First-principles data

1. silicon atom jump along Si(0)-Si(II)-O at the interface between Si(110) and SiO₂ (model D, entry 25, with Si-Si distance 2.35 Å and Si-O-Si angle 134°): HSE06 (VASP, on a learned potential's structure) ΔEf referenced to the same atom in the Si crystal 2.60 eV, net energy change on hopping 1.00 eV
2. germanium diffusion hop along Si⁰–Si¹⁺–O in SiO₂/Si(111) interface model A (entry 19, d(Si–Si) = 2.30 Å, ∠Si–O–Si = 135°): PET-MAD (a learned potential) ΔEf referenced to the same atom in the Si crystal 0.408 eV, diffusion barrier 2.71 eV
3. single P atom hopping along the O-Si⁴⁺-O unit at site 5, with Si-O-Si bond angles of 129° and 154°, in model C of the +2.4%-strained SiO₂/Si(110) interface: PET-MAD (a learned potential) ΔEf referenced to the same atom in the Si crystal 3.74 eV, net energy change on hopping -0.697 eV
4. As hopping along Si¹⁺-Si¹⁺-O at a Si(110)/SiO2 interface, model A (entry 29: Si-Si 2.38 Å, Si-O-Si 143°) at -1.2% strain: HSE06 ΔEf referenced to the same atom in the Si crystal 2.79 eV, net energy change on hopping 0.779 eV, diffusion barrier 1.22 eV
5. antimony jump along the Si²⁺–O–Si⁴⁺ bridge at a rough, -4.0% strained interface between Si(001) and SiO₂ (across 27, Si–O–Si angle of 160°): PET-MAD (a learned potential) ΔEf referenced to the same atom in the Si crystal 3.83 eV, diffusion barrier 0.485 eV
6. Ga diffusion hop via Si⁰–Si³⁺–O at the SiO₂/Si(110) interface (model E, entry 2, d(Si–Si) = 2.30 Å, ∠Si–O–Si = 121°): HSE06 ΔEf referenced to the same atom in the Si crystal 1.10 eV, diffusion barrier 0.216 eV
7. O→O hop of Na across Pb_Si (Pb for Si⁴⁺) in a-SiO₂ (model D, site 17, θ(Si–O–Si) = 116°, 177°): r²SCAN (CP2K, relaxed) ΔEf referenced to the same atom in the Si crystal -5.44 eV, net energy change on hopping 0.231 eV
8. Be diffusion hop via Si⁰–Si³⁺–O at the SiO₂/Si(111) interface (model E, entry 33, d(Si–Si) = 2.43 Å, ∠Si–O–Si = 131°): PET-MAD (a learned potential) ΔEf referenced to the same atom in the Si crystal 1.52 eV, diffusion barrier 0.0322 eV